Calculated properties

gas-phase dissociative electron attachment e⁻ + P(OEt)2 → P(OEt) + OEt⁻ by B2GP-PLYP-D3(BJ)//ωB97X-D3(BJ) (remark: not checked against measurements) => 0 K thermochemical threshold energy 1.93 eV
the gas-phase dissociative ionization e⁻ + Nb(vinyl)F4 → Nb(vinyl)F3⁺ (rearranged) + F + 2 e⁻ by ωB97M-V//ωB97X-D3(BJ) (remark: not checked against measurements) => 0 K thermochemical threshold energy 12.72 eV
gas-phase dissociative ionization e⁻ + Si(OEt)2 → Si(OEt)⁺ + OEt + 2 e⁻ by r2SCAN-D4//ωB97X-D3(BJ) (remark: not checked against measurements; a structure keeps a stray imaginary mode) => 0 K thermochemical threshold energy 10.73 eV
gas-phase dissociative ionization e⁻ + SnMeEt → SnEt⁺ + CH3 + 2 e⁻ by B2GP-PLYP-D3(BJ)//ωB97X-D3(BJ) (remark: not checked against measurements) => 0 K thermochemical threshold energy 8.97 eV
dissociative electron attachment to gas-phase ReOF2 yielding O⁻ and ReF2 by CCSD(T)//ωB97X-D3(BJ) (remark: not checked against measurements; some of this molecule's thresholds have a large triples correction) => 0 K thermochemical threshold energy 5.31 eV
gas-phase dissociative electron attachment e⁻ + MeCH=NH → CH3CNH⁻ + H, parent molecule: ethanimine by PBE0-D3(BJ)//ωB97X-D3(BJ) (remark: not checked against measurements) => 0 K thermochemical threshold energy 3.60 eV
reaction BH(g) + e⁻ → B⁺(g) + H⁻(g) + e⁻ by ωB97M-V//ωB97X-D3(BJ) (remark: not checked against measurements) => 0 K thermochemical threshold energy 11.03 eV
the gas-phase dissociative ionization e⁻ + TiCl3(NH3) → TiCl3 + NH3⁺ + 2 e⁻ by PBE0-D3(BJ)//ωB97X-D3(BJ) (remark: not checked against measurements) => 0 K thermochemical threshold energy 11.28 eV